The reaction O-H* + Sn(NMe2)4 → O-Sn(NMe2)3* + HNMe2 (first ligand exchange) on Ge(100)-(2×1), OH + H on every dimer, non-alternating (all OH on the same side of the dimer row) (1.28 nm² cell) was studied in rev-vdW-DF2//r2SCAN+rVV10 (remark: not checked against measurements), where its precursor-state adsorption energy before reaction (negative = bound) equals -1.03 eV, its reaction energy with both reactants and products at infinite separation equals -1.00 eV, its energy of the separated products relative to the separated reactants, at the best site found equals -1.11 eV, its ΔE_rxn from the separated reactants to the adsorbed products, prior to desorption equals -1.33 eV and its desorption energy E_des (gaseous product) equals 0.33 eV.

Within ωB97M-V//r2SCAN+rVV10, the etch step *Al + *OH + HF(g) → *Al-F + H2O(g) (HF turning OH into H2O) on amorphous Al2O3 with 7.2 OH per nm² (1.11 nm² cell) (remark: not checked against measurements; one patch of a glass that a learned potential made; other bonds change too; the surface is metastable, as it has a lower form) is found to have an adsorption energy of the unreacted molecule (negative = exothermic) of -0.90 eV, an energy of the separated products relative to the separated reactants of 0.04 eV and a ΔE_rxn (separated reactants → adsorbed products, before desorption) of -0.74 eV.